(001) B1 scandium(III) nitride surface, 9.0 Å film; PBE; ionisation energy: 3.52 eV
(11-20) hexagonal tantalum indium sulfide TaInS2 surface (P-6m2), 10.0 Å film; PBE; work function: 4.13 eV
Fe3Ni2 (R-3m), (0001) surface, 8.2 Å film; PBEsol; calculated E_g: 0.00 eV
orthorhombic TaNbMoWSe8 (Pmm2); PBE; density of states within about 0.4 eV of the Fermi energy: 0.377 states/eV per atom
(10-10) rhombohedral aluminium sulphide surface (R-3c), 3.5 Å film; PW91; CBM depth below vacuum: 3.39 eV
Nb2AlC MAX phase (P6_3/mmc), V_Nb⁰ defect, 32-atom cell; r2SCAN; mean outward displacement of first-shell atoms from the defect site: 0.005 Å; maximum displacement of a host atom from its unrelaxed position: 0.079 Å
ZnGeHfSnO6 (R3); MACE-MPA-0 (machine-learned potential); volume: 12.7 Å³ per atom
cubic cesium tantalum chloride Cs2TaCl6 (Fm-3m); LDA (remark: doubtful: the average over energy may be far from the value at the Fermi level itself, and can even change the other way); density of states within about 0.4 eV of the Fermi energy: 0.549 states/eV per atom
LiI (Fm-3m), (110) surface, 8.5 Å film; HSE06@PBE; ionisation energy: 6.63 eV [experiment: LiI (Fm-3m): ionisation energy = 7.3 eV (photoemission threshold)]
SnSiO4 (Pmmm); r2SCAN; Voigt–Reuss–Hill shear modulus: 125.1 GPa; Young's modulus E in the Hill approximation: 321.1 GPa; ν_VRH: 0.283; longitudinal wave speed c_L in a polycrystal: 8.448 km s⁻¹; S-wave velocity of the polycrystalline material: 4.644 km s⁻¹; Θ_D (elastic): 714.0 K
Mg4SiGe (R-3m), (11-20) surface, 9.0 Å film; HSE06; CBM depth below vacuum: 3.09 eV
cubic Si4GeC3 (P-43m), B_Ge defect, 1 in 4; r2SCAN; substitution energy E_sub: -2.04 eV
(010) orthorhombic In3P2Sb surface (Imm2), 13.1 Å film; HSE06; calculated E_g: 1.01 eV
trigonal zirconium titanium tin sulfide ZrTiSn2S8 (P3m1), Ga_Sn defect (site 2 of 2), 1 in 6; PBE+D3(BJ); unit-cell parameter a: 3.573 Å; lattice constant c: 22.57 Å; ⟨d_NN⟩ (dopant site, 6-fold coordination): 2.473 Å; lattice volume change on a per-atom basis: -2.322 %
monoclinic Sb4Se3Te3 (P2/m); rev-vdW-DF2; calculated E_g: 0.00 eV [experiment: Sb2Se1.5Te1.5 (alloy): optical gap = 0.09 eV (optical properties)]
(11-20) trigonal tungsten molybdenum nitride WMoN2 surface (P3m1), 7.3 Å film; r2SCAN; γ_surf: 1.37 J/m²